Computed values

Pca2_1 Hf0.5Zr0.5O2 (101) slab in vacuum (7 cation layers), clean slab, c as the polar axis, Hf layers alternating with Zr layers
functional: r²SCAN on r²SCAN+rVV10 geometries
remark: not checked against measurements; includes the effect of the field from its faces' net charge
surface excess energy per unit area relative to the parent crystal, averaged over both sides: 1.929 J m-2
relative energy with the bulk monoclinic (P21/c) phase set to zero: 687.7 meV per cation

Pca2_1 HfO2 (111) slab in vacuum (5 cation layers), polar c axis, +1.5% in-plane biaxial strain, unpassivated
functional: r²SCAN on r²SCAN+rVV10 geometries
remark: not checked against measurements; includes the effect of the field from its faces' net charge
slab excess energy over the equally strained bulk, divided by the combined area of both faces: 1.538 J m-2
energy relative to the unstrained bulk monoclinic (P21/c) phase: 518.2 meV per cation

a free-standing (001) film of 6 cation layers cut from tetragonal (P42/nmc) ZrO2, indexed on a 3.6 × 3.6 × 5.2 Å cell, with 1 HF taken up on each face per 26 Å² cell
functional: HSE06 on r²SCAN+rVV10 geometries
remark: not checked against measurements; the film left that phase as it relaxed, and what it became depends on the search
slab energy in excess of the bulk crystal and free HF at 0 K, divided by the total area of both surfaces: -0.062 J m-2
energy measured from the monoclinic (P21/c) bulk and a reservoir of free HF at 0 K: 78.8 meV per cation
E_ads per HF on the clean slab (negative if exothermic): -2.153 eV

free-standing (0001) film of 4 cation layers cut from hexagonal (P-3m1) La2O3, orientation referred to a 3.9 Å × 3.9 Å × 6.1 Å cell, 2×2 periodic cell, after adsorption of 7 H2O per 53 Å² on each face
functional: r²SCAN on r²SCAN+rVV10 geometries
remark: not checked against measurements; the film left that phase as it relaxed, and what it became depends on the search; the phase may yet survive in DFT
slab energy in excess of the bulk crystal and free H2O at 0 K, divided by the total area of both surfaces: -1.451 J m-2
energy relative to the bulk hexagonal (P-3m1) phase and free H2O at 0 K: -605.0 meV per cation